bare (0001) face of ruthenium, H2O adsorbed on a full inhibitor layer of hexafluoroacetylacetone (enol) (bound by Hhfac → C5HO2F6* + ½ H2; 2.5 per nm²), in-plane cell area 1.57 nm², pressure of the gas 10 Pa by transition-state theory on rev-vdW-DF2//r2SCAN+rVV10 (remark: r2SCAN+rVV10 missed its lab check on layers' densities and losses; includes a rearrangement of the surface) => log10 of the equilibrium site occupancy (fraction of sites) by the intact molecule at 250 °C, neglecting reactions -6.5
dried a-SiO₂ with strained, exposed Si sites and 1.4 free OH/nm², Si2H6 adsorbed, in-plane cell area 1.45 nm², pressure of the gas 10 Pa by transition-state theory on HSE06-D3(BJ)//r2SCAN+rVV10 (remark: not checked against measurements; a lower, reacted state exists; one patch of a glass that a learned potential made; the slab has a lower form) => log10 of the equilibrium site occupancy (fraction of sites) by the intact molecule at 250 °C, neglecting reactions -5.9
bare (110) face of tungsten, (cyclopentadienyl)tris(dimethylamido)hafnium adsorbed on a full inhibitor layer of benzenethiol (bound by PhSH → C6H5* + S* + ½ H2; 2.0 per nm²), in-plane cell area 1.48 nm², pressure of the gas 10 Pa by transition-state theory on r2SCAN+rVV10 (remark: not checked against measurements; with estimated vibrations) => log10 of the equilibrium site occupancy (fraction of sites) by the intact molecule at 250 °C, neglecting reactions -6.1
amorphous Al₂O₃ surface bearing 7.2 OH groups per nm², 1,3-diisopropylimidazol-2-ylidene adsorbed, in-plane cell area 2.22 nm², pressure of the gas 10 Pa by transition-state theory on ωB97M-V//r2SCAN+rVV10 (remark: not checked against measurements; one patch of a glass that a learned potential made; the slab has a lower form) => log10 of the equilibrium site occupancy (fraction of sites) by the intact molecule at 250 °C, neglecting reactions 0.0